Calculated properties

crystal  symmetry  theory  result
NaCuMnTe2  P3m1  vdW-DF-C09  calculated band gap E_g 0.38 eV
KNbO₃ (potassium niobate)  Amm2  LMBJ  effective mass of electrons 0.67 mₑ